| crystal | system | theory | remark | result |
|---|---|---|---|---|
| gas-phase dissociation HfCp(OMe) → Hf(OMe) + Cp | - | ωB97M-V//ωB97X-D3(BJ) | not checked against measurements; spin-contaminated | bond dissociation energy at 0 K 4.31 eV |
| Fe interstitial impurity inside a free-standing trigonal-prismatic (2H) WS2 monolayer | - | r2SCAN+rVV10+SOC | the same atoms are lower as another defect; such values missed their lab check | transition level above valence band (+2/+1) -0.70 eV; transition level below conduction band (+2/+1) 2.41 eV; transition level relative to the vacuum level (+2/+1) -6.42 eV; transition level above valence band (+1/-1) 0.90 eV; transition level below conduction band (+1/-1) 0.81 eV; transition level relative to the vacuum level (+1/-1) -4.82 eV |
| bare α-Al2O3(0001) slab | ordered monolayer of the thiol C6HF5S (R-SH → RS* + H*, R = pentafluorophenyl, H* on a surface anion), surface density 3.41 molecules per nm², 2 in each cell | rev-vdW-DF2 | - | mean number of bonds to the surface 1.5 per molecule; bond length from the molecule's F to the surface's Al 2.08 Å; mean bond length from the molecule's S to the surface's Al 2.26 Å |
| amorphous SiO2 with 4.1 F/nm² | top Si atom (originally bonded to 3 O and 1 F) carrying 1 C2H5 (the surface has 1 F fewer), 1.45 nm² supercell | r2SCAN+rVV10 | one patch of a glass that a learned potential made | Bader charge of the Si atom 3.25 e; total Bader charge of the ligands -0.69 e; outward displacement of the Si atom 0.07 Å; length of the Si atom's shortest bond to the surface 1.63 Å; number of the Si atom's remaining bonds to the surface 3 |
| an isolated pair of neutral Cu and La atoms | lowest electronic state found, classical scattering by the repulsive part of the potential, by centre-of-mass energy | scalar-relativistic PBE0 | not checked against measurements | momentum-transfer cross section (at 100 eV) 4.27 Å²; momentum-transfer cross section (at 300 eV) 2.76 Å²; momentum-transfer cross section (at 1000 eV) 1.58 Å²; momentum-transfer cross section (at 3000 eV) 0.845 Å² |
| an O vacancy near the interface of amorphous HfO2 on amorphous In2O3 | 0.6 Å into the amorphous In2O3 from interface 1, total charge +1, reaction: H in the O vacancy → the vacancy + H on a nearby anion | HISS | one path at one site in one model; an end point may not be fully relaxed; the products have a lower arrangement; not checked against measurements | reverse barrier 1.40 eV; reaction energy (final less initial state) 0.00 eV |
| β-Si3N4(0001) slab terminated by 6.0 NH2 and 6.0 NH per square nanometer of surface | In atom (in C2H6In; bonded to 2 C, and to 2 N of the surface) of the adsorbed product of the step N-H* + InMe3 → N-InMe2* + CH4, adsorbed at an areal density of 0.67/nm² | HSE06 ΔSCF on r2SCAN+rVV10 geometries | not checked against measurements; the product may have lower forms | core-level In 3d5/2 binding-energy shift (relative to In bonded to 3 C in gaseous InMe3) -2.76 eV |
| amorphous InGaZnO4 with a low mass density of 4.75 g cm⁻³ | O atom (bonded to 2 In and 1 Zn at 1.98 to 2.12 Å), quenched, defect-free, sample ID 3 | LAK on r2SCAN geometries | such values missed their lab check; a learned potential made the glass | quadrupole coupling C_Q of ¹⁷O -2.88 MHz |